Computed values

Crystal, Symmetry, System, Theory, PM-phase bandgap E_g with the frontier bands treated in DMFT [eV], "Long-time local moment m_z (frontier-band DMFT, PM phase) [μ_B]"
Al2O5V, Cmcm, "bands: r2scan, kelvin: 600", "r2SCAN+DMFT on the frontier bands at 600 K, paramagnetic", 3.1, 1